Calculated properties

Ta<sub>5</sub>N<sub>6</sub> (P6<sub>3</sub>/mcm), Nb<sub>i</sub>
functional: DFT (r2SCAN)
Bader charge of Nb: 1.54 e
magnetic moment of Nb: 0 μB
relaxation volume: 8.6 Å³
shortest Nb-N distance: 2.17 Å
shortest Nb-Ta distance: 2.73 Å